DFT results

With DFT (LDA), we obtain for Sr6N2BiSb (space group Fm-3m) a formation energy from the elements of -1.28 eV per atom.
With DFT (PBEsol), we obtain for intermetallic ScV3Ir12 (space group Im-3m) a formation energy from the elements of -0.53 eV per atom.
Calculations on Zn3Ga5 (space group R-3m) with DFT (LDA) yield a formation energy from the elements of 0.07 eV per atom.
With r2SCAN+D3(BJ), we obtain for a sheet of RhPoAt (space group C2/m) (1 layer) a formation energy from the elements of -0.24 eV per atom.
Calculations on ordered Zr0.75Ti0.25CoNiZn (space group I-42m) with DFT (PBEsol) yield a formation energy from the elements of -0.35 eV per atom.
With DFT (r2SCAN), we obtain for the ruthenium boride RuB (space group P63/mmc) a formation energy from the elements of -0.29 eV per atom.
With PET-OMat-S (machine-learned potential), we obtain for CaP3 (space group C2/m) a formation energy from the elements of -0.64 eV per atom.
Calculations on Ga3Al2N3P2 (space group R3m) with DFT (PBEsol) yield a formation energy from the elements of -0.44 eV per atom.
With BEEF-vdW, we obtain for InGa3Te10 (space group Cm) (remark: doubtful: it includes the strain energy of another functional's geometry) a formation energy from the elements of -0.22 eV per atom.
With PET-MAD-S 1.6 (machine-learned potential), we obtain for intermetallic ScZr2Zn5 (space group I4/mmm) a formation energy from the elements of -0.32 eV per atom.
Calculations on Co3Si3Ge (space group Cm) with RPA@r2SCAN yield a formation energy from the elements of -0.14 eV per atom.
Calculations on the cesium aluminum telluride CsAlTe2 (space group C2/c) with MS2 (remark: doubtful: it includes the strain energy of another functional's geometry) yield a formation energy from the elements of -0.91 eV per atom.
With r2SCAN+rVV10, we obtain for intermetallic MnCoPt2Ni2 (space group P2/m) (remark: doubtful: it includes the strain energy of another functional's geometry) a formation energy from the elements of -0.21 eV per atom.
With DFT (PBEsol), we obtain for ordered Ge0.5Sn0.5Se0.25S0.25Te0.5 (space group Pm) a formation energy from the elements of -0.26 eV per atom.
With hybrid DFT (HSE06), we obtain for intermetallic FeRh5Ga4 (space group P4/mmm) (remark: doubtful: it includes the strain energy of another functional's geometry) a formation energy from the elements of -0.86 eV per atom.
Calculations on intermetallic BaScAu (space group P4/nmm) with AM05 (remark: doubtful: it includes the strain energy of another functional's geometry) yield a formation energy from the elements of -0.46 eV per atom.
With PET-OMat-S (machine-learned potential), we obtain for Mo5B2P (space group I4/mcm) a formation energy from the elements of -0.43 eV per atom.
With DFT (r2SCAN), we obtain for intermetallic Cr3Pt5 (space group Cmmm) a formation energy from the elements of -0.32 eV per atom.
Calculations on the potassium strontium tin bromide K2SrSnBr6 (space group R3) with WC (remark: doubtful: it includes the strain energy of another functional's geometry) yield a formation energy from the elements of -1.69 eV per atom.
With DFT (r2SCAN), we obtain for Zn2Ta3NbN8 (space group R-3m) a formation energy from the elements of -0.96 eV per atom.
With DFT (r2SCAN), we obtain for ordered Mg3Si0.5Ge1.5 (space group Amm2) a formation energy from the elements of -0.13 eV per atom.
With r2SCAN+rVV10, we obtain for the rhodium gallium antimonide RhGaSb (space group F-43m) (remark: doubtful: it includes the strain energy of another functional's geometry) a formation energy from the elements of -0.44 eV per atom.
With DFT (LDA), we obtain for Zn3S2Te (space group Imm2) (remark: doubtful: it includes the strain energy of another functional's geometry) a formation energy from the elements of -0.67 eV per atom.
With vdW-DF-cx, we obtain for intermetallic SrPt2In2 (space group P21/m) (remark: doubtful: it includes the strain energy of another functional's geometry) a formation energy from the elements of -0.66 eV per atom.
With DFT (PBEsol), we obtain for intermetallic NiAu4 (space group I4/m) a formation energy from the elements of 0.07 eV per atom.
With DFT (PBEsol), we obtain for CsK2AsO4 (space group I-42m) a formation energy from the elements of -1.73 eV per atom.
Calculations on ordered Ba0.75Sr0.25Si2 (space group P-3m1) with DFT (PBEsol) yield a formation energy from the elements of -0.43 eV per atom.
Calculations on Ti2W5C3N4 (space group P3m1) with DFT (PBEsol) yield a formation energy from the elements of -0.61 eV per atom.
Calculations on ordered In0.2Al0.8As0.4Sb0.6 (space group Cm) with DFT (r2SCAN) yield a formation energy from the elements of -0.36 eV per atom.
Calculations on the cesium silver gold telluride Cs2AgAuTe2 (space group P-6m2) with DFT (r2SCAN) yield a formation energy from the elements of -0.79 eV per atom.
Calculations on intermetallic NbMo5Pt2 (space group P-4m2) with GAM (remark: doubtful: it includes the strain energy of another functional's geometry) yield a formation energy from the elements of -0.06 eV per atom.
With SCAN, we obtain for ordered Ba0.5Ca0.5As (space group P-62m) (remark: doubtful: it includes the strain energy of another functional's geometry) a formation energy from the elements of -1.22 eV per atom.